DFT results

When Be at the Al position adjacent to Zr at the Al position in aluminum nitride is calculated with r2SCAN meta-GGA, the complex binding energy for (Be_{Al}–Zr_{Al})^+1 formed from Be_{Al}^0 + Zr_{Al}^+1 (energy cost of separating the pair) is 0.20 eV, the complex binding energy for (Be_{Al}–Zr_{Al})^0 formed from Be_{Al}^-1 + Zr_{Al}^+1 (energy cost of separating the pair) is 0.76 eV and the complex binding energy for (Be_{Al}–Zr_{Al})^-1 formed from Be_{Al}^-1 + Zr_{Al}^0 (energy cost of separating the pair) is 0.33 eV.
When the (100) surface of CsSnI3 in P4/mbm (ending in I over CsSnI) is calculated with r²SCAN+rVV10, the Δz of surface I (positive away from the slab center) is -0.09 Å.
When Dy at the Ca position in cuspidine (Ca4Si2O7F2) (site 4e, (x, y, z) = (0.03, 0.08, 0.32), μ limit with the lowest defect E_form) is calculated with r²SCAN with HSE06 band edges, the E_f(q = +1, EF = E_VBM) is -4.29 eV, the E_f(q = 0, EF = E_VBM) is 1.30 eV and the E_f(q = -1, EF = E_VBM) is 7.05 eV.
When C at the As position in CuGa2AsTe2 in I-4m2 is calculated with r²SCAN+rVV10 with HSE06 band edges, the (-1/0) level relative to the valence band maximum is 0.03 eV and the (-1/0) level's depth below the conduction band minimum is 0.91 eV.
When Mg at the Dy position in TlDySe2 in R-3m (in the growth environment that most promotes this defect) is calculated with r²SCAN+rVV10 with HSE06 band edges, the E_f(q = 0, EF = E_VBM) is 0.15 eV and the E_f(q = -1, EF = E_VBM) is 0.16 eV.
When a neutral Al vacancy in Co2AlSi2 in P-3m1 (μ_Al at the Al-rich limit) is calculated with r2SCAN meta-GGA, the defect formation energy (no ionic relaxation) is 2.59 eV and the ΔM_tot is 0.0 μ_B.
We ran HSE06 hybrid DFT on a substitutionally disordered alloy of LiNb0.875Ta0.125O3 in R3c and found that its band gap from the valence band maximum to the conduction band edge near k = (0, 0.12, 0.01) is 5.07 eV, its band gap from the valence band maximum to the conduction band edge near k = (0.26, 0.27, 0.64) is 5.08 eV, its energy gap to the conduction band edge at the Γ point is 5.09 eV, its energy gap to the conduction band edge at the zone-boundary point k = (0, 0.5, 1) is 5.16 eV and its band gap from the valence band maximum to the conduction band edge near k = (0.23, 0.13, 0.13) is 5.17 eV.
When Zr on Y's site in YCuTeS in P21/c (in the growth that favours it most) is calculated with r²SCAN with HSE06 band edges, the energy of defect formation with the Fermi level at the gap centre is 1.04 eV.